Simulation summary

crystal, space group, case, theory, remark, formation energy [eV]
hexagonal ZnMgO2, "P6_3mc, no. 186", "V_O⁰ (next to 3 Mg and 1 Zn), relative to the pure elements, supercell of 32 atoms", DFT (LDA), doubtful: it includes the strain energy of another functional's geometry, 6.03